Calculated properties

At the SOGGA level, Nb substituting for Hf in Hf2MnCo3 (P63/mmc) (1 in 12) (remark: not the ground state; doubtful: it includes the strain energy of another functional's geometry) shows a substitution energy of 0.72 eV.
At the rev-vdW-DF2 level, the neutral H interstitial in tetragonal PdRh3Sr2Ge4 (P-4m2) (supercell size: 30 atoms) shows a density of states within about 0.4 eV of the Fermi level of 0.601 states/eV per atom.
At the DFT-HSE06 level, Hf substituting for K in KAg2 (P63/mmc) (1 in 12) shows a density of states within about 0.4 eV of the Fermi level of 0.331 states/eV per atom.
At the DFT-r2SCAN level, a thin (100)-oriented layer of silver aluminate (AgAlO2) (around 11 Å in thickness) shows an electron affinity of 4.53 eV.
At the DFT-HSE06 level, the (110) surface of Pd3NiCu2 (P4/mmm) (4.1 Å film) shows a magnetic moment of 0.28 μB/atom.
At the DFT-HSE06 level, Se substituting for Sb in trigonal Al2In2As3Sb (P3m1) (1 of 4 replaced) shows a calculated widest gap near the Fermi level of 0.839 eV and a calculated gap between filled and empty levels of 0.000 eV.
According to DFT-HSE06, neutral antisite Cd on the Hg sublattice (site 1 of 2) in monoclinic Zn3Hg2CdTe6 (Pm) (24-atom host supercell, chemical potentials taken from the elemental phases) (remark: doubtful: it includes the strain energy of another functional's geometry) has a formation energy of -0.61 eV.
At the DFT-r2SCAN level, monoclinic Ti3HfBr10I2 (Cm) (remark: doubtful) shows a density of states within about 0.4 eV of the Fermi level of 0.335 states/eV per atom, a spin polarisation near the Fermi level of 33.34 % and a largest spin moment on one atom of 1.093 μB.
At the HSE03 level, tetragonal Ga5FeRu4 (P4/mmm) shows a calculated band gap of 0.00 eV.
According to vdW-DF3-opt2, the orthorhombic Mo5V6Ti (010) surface (Cmmm) (slab thickness = 12.9 Å) has a density of states within about 0.2 eV of the Fermi level of 1.153 states/eV per atom.
At the EAM (force field) level, the orthorhombic W5Ta6Ti (001) surface (Immm) (slab thickness = 20.5 Å) shows a surface energy of 2.29 J/m2.
According to DFT (LDA), a neutral Si self-interstitial in monoclinic neptunium disilicide (NpSi2) (C2/c) (supercell size: 24 atoms) has a density of states within about 0.4 eV of the Fermi level of 1.827 states/eV per atom, a spin polarisation near the Fermi level of 3.34 %, a net spin moment of the cell of 0.712 μB and a largest spin moment on one atom of 3.286 μB.